{"formula": "bcc-Mo Σ17(530)[001] STGB (solute: Al)", "case": "solute in place of Mo, solute density per area 1.15 nm⁻²", "xc": "r²SCAN", "closest Al-Mo approach [Å]": 2.70, "aluminum solute charge by Bader partitioning [e]": 0.93, "additional expansion perpendicular to the boundary plane vs. the clean boundary [Å]": -0.01}